{"compound": "hexagonal MoZrS4", "space_group": "P-6m2", "system": "substitutional W on the Mo site (WMo), substitution level 1/4", "method": "GFN1-xTB (tight binding)", "remark": "doubtful: it relaxed to a cell whose proportions differ from the given one's by over 8%", "density of states within about 0.4 eV of the Fermi level [states/eV per atom]": 0.219}
{"compound": "zinc-blende GaN", "system": "(110) surface plane, film thickness 6.4 Å", "method": "DFT (LDA)", "electron affinity [eV]": 4.5, "experiment": "GaN (wurtzite, P63mc): electron affinity = 4.1 eV (298 K)"}
{"compound": "tetragonal CuLaOS", "space_group": "P4/nmm", "system": "(100) surface plane, film thickness 5.9 Å", "method": "DFT (LDA)", "ionization energy [eV]": 3.8}
{"compound": "TaSbO5", "space_group": "C2/m", "system": "neutral O vacancy (next to 1 Sb and 2 Ta), 28-atom cell, from the pure elements", "method": "SevenNet-0 (machine-learned potential)", "defect formation energy [eV]": 3.3}
{"compound": "monoclinic Si2GeN4", "space_group": "P21/m", "system": "(010) surface plane, film thickness 5.9 Å", "method": "PET-OMAD-S (machine-learned potential)", "surface energy [J/m2]": 2.5}
{"compound": "triclinic Al2Ga3InP2As4", "space_group": "P1", "system": "neutral P-on-As antisite defect (PAs) (site 4 of 8), 24-site supercell", "method": "HSE03", "calculated widest gap near the Fermi level [eV]": 1.754, "calculated gap between filled and empty levels [eV]": 1.754}
{"compound": "trigonal ordered Ta0.5Nb0.5N", "space_group": "P-3m1", "system": "(10-10) surface plane, film thickness 10.0 Å", "method": "MACE-MPA-0 (machine-learned potential)", "surface energy [J/m2]": 2.0}
{"compound": "cubic BAs", "system": "substitutional S on the As site (SAs), substitution level 1/16", "method": "DFT-PBEsol", "remark": "doubtful", "substitution energy [eV]": 1.2}
{"compound": "monoclinic ordered Hf0.5Zr0.5O2", "space_group": "P21", "system": "(100) surface plane, film thickness 15.1 Å", "method": "HSE06@PBE", "ionization energy [eV]": 8.2}
{"compound": "tetragonal CdTeMoO6", "space_group": "P-421m", "system": "two-dimensional (2D) nanosheet, 1 layer thick", "method": "DFT (r2SCAN)", "ionization energy [eV]": 8.4}
{"compound": "trigonal SnC", "space_group": "P3m1", "system": "substitutional N on the C site (NC) (site 1 of 3), substitution level 1/12", "method": "PW91", "remark": "doubtful: it includes the strain energy of another functional's geometry", "substitution energy [eV]": -0.1}
{"compound": "orthorhombic ZrMg2O4", "space_group": "Imma", "system": "substitutional La on the Zr site (LaZr), substitution level 1/4", "method": "DFT-PBEsol", "substitution energy [eV]": 4.1}
{"compound": "r-BN", "space_group": "R3m", "system": "two-dimensional (2D) nanosheet, 1 layer thick", "method": "HSE06@PBE", "electron affinity [eV]": 1.0, "experiment": "BN (cubic, F-43m): electron affinity = -0.3 eV"}
{"compound": "hexagonal SnMn3", "space_group": "P63/mmc", "system": "(0001) surface plane, film thickness 8.5 Å", "method": "DFT-PBEsol", "surface energy [J/m2]": 1.9}
{"compound": "VSe2", "space_group": "P-3m1", "method": "DFT (r2SCAN)", "remark": "not the ground state", "net moment [μB/atom]": 0.3}
{"compound": "trigonal In5BN6", "space_group": "P31m", "system": "substitutional Sn on the In site (SnIn) (site 2 of 2), substitution level 1/15", "method": "DFT (LDA)", "calculated gap between filled and empty levels [eV]": 0.000, "calculated widest gap near the Fermi level [eV]": 0.252}